Computed values

Within HSE06, orthorhombic tridymite (silica) (space group C222_1, no. 20) (-2% uniaxial deformation along [100]) is found to have an average electron effective mass of 0.54 mₑ. Experiment gives SiO2 (amorphous) an electron mass of 0.5 m_e (film, tunnelling effective mass, thermally grown thin oxide, Fowler-Nordheim tunnelling).
Within r2SCAN+D3(BJ)-ATM+SOC, C6Br6 (space group P2_1/c, no. 14) (biaxially strained by +1.5% in the (100) plane, cell otherwise fixed) is found to have an average electron effective mass of 0.67 mₑ.
Hf2Zr2S7Se (space group Cm, no. 8) was studied in r2SCAN, where its average electron effective mass equals 0.33 mₑ.
ordered Zn0.5Cd0.5Te (space group P-4m2, no. 115) (-3% uniaxial deformation along [110]) was studied in r2SCAN, where its average electron effective mass equals 0.10 mₑ.
β-Ge3N4 (space group P63/m) (+3.6% shear strain between [1-100] and [11-20]) was studied in GLLB-SC, where its average electron effective mass equals 0.26 mₑ.
BaSbO3 (space group C2/m, no. 12) was studied in SCAN+rVV10 (remark: doubtful), where its average electron effective mass equals 0.28 mₑ.
Within r2SCAN, Sn2Cs2O5 (space group C2/m, no. 12) is found to have an average electron effective mass of 0.37 mₑ.
Within rVV10, COTe (space group R3m, no. 160) (pressurized to 1 GPa) is found to have an average electron effective mass of 0.84 mₑ.
alpha-PbO2-type germanium dioxide was studied in r2SCAN, where its average electron effective mass equals 0.23 mₑ.
LaSiO (space group R-3m, no. 166) was studied in vdW-DF2, where its average electron effective mass equals 0.17 mₑ.
C4H12F4O2Te2Pb2 (space group P-1) (at 4.5 GPa) was studied in r2SCAN+rVV10+SOC, where its average electron effective mass equals 0.78 mₑ.
Within PBEsol, PtTiSr2O6 (space group I4/m, no. 87) (remark: doubtful) is found to have an average electron effective mass of 0.39 mₑ.
Within PBEsol+D3, BiSr2SbO6 (space group R-3, no. 148) is found to have an average electron effective mass of 0.46 mₑ.
PdGeF6 (space group R-3m) was studied in PBEsol (remark: doubtful), where its average electron effective mass equals 1.01 mₑ.
K2SrTa2O7 (space group I4/mmm) was studied in LDA, where its average electron effective mass equals 0.41 mₑ.
Within r2SCAN+D3(BJ), HfPtO4 (space group C2/m) (remark: doubtful) is found to have an average electron effective mass of 3.54 mₑ.
C14H12O8S4 (space group P-1, no. 2) (+0.5% uniaxial deformation along [001]) was studied in HSE06+D3(BJ), where its average electron effective mass equals 2.97 mₑ.
ordered Mo0.75W0.25Te2 (space group Imm2, no. 44) (-2.4% uniaxial deformation along [100]) was studied in rev-vdW-DF2 (remark: doubtful), where its average electron effective mass equals 0.46 mₑ.
2H-aluminum phosphide (biaxial ε_∥ = -1.5%, (0001) plane) was studied in LDA (remark: doubtful), where its average electron effective mass equals 0.33 mₑ.
WMoPb2O8 (space group I-4, no. 82) (fixed Ba2MoWO8 cell) was studied in TPSS, where its average electron effective mass equals 1.07 mₑ.
Within r2SCAN, Au2BaGeS2Se2 (space group P2_12_12, no. 18) (fixed SrAu2GeS2Se2 cell) is found to have an average electron effective mass of 0.30 mₑ.
Within HSE06, orthorhombic beryllium silicon nitride is found to have an average electron effective mass of 0.45 mₑ.
Al3In3P2As4 (space group P3m1, no. 156) (biaxial ε_∥ = +0.75%, (0001) plane) was studied in r2SCAN, where its average electron effective mass equals 0.09 mₑ.
Li2SiF6 (space group P321) was studied in HSE06, where its average electron effective mass equals 0.65 mₑ.
MgCd3SeTe3 (space group P3m1) was studied in r2SCAN, where its average electron effective mass equals 0.14 mₑ.
Within PBEsol, PbBa2Te3 (space group P-3m1, no. 164) (biaxially strained by +2% in the (0001) plane, cell otherwise fixed) is found to have an average electron effective mass of 0.24 mₑ.
Within MS1, tetragonal silicon disulfide (space group I-42d, no. 122) (pressurized to 1.5 GPa) is found to have an average electron effective mass of 0.51 mₑ.
HgMnF6 (space group C2/m) was studied in r2SCAN+rVV10 (remark: doubtful), where its average electron effective mass equals 2.22 mₑ.
GaAlIn3P2As3 (space group Pm, no. 6) (-1.6% uniaxial deformation along [001]) was studied in r2SCAN, where its average electron effective mass equals 0.09 mₑ.
Al2GaP3 (space group Cc, no. 9) (+2% uniaxial deformation along [100]) was studied in r2SCAN+D3(BJ), where its average electron effective mass equals 0.34 mₑ.
Within PBEsol, pyrochlore calcium pyrotantalate (biaxial ε_∥ = -1%, (001) plane) is found to have an average electron effective mass of 0.68 mₑ.
Mg6SeS2Te3 (space group P31m, no. 157) (biaxial ε_∥ = +0.5%, (0001) plane) was studied in TASK, where its average electron effective mass equals 0.31 mₑ.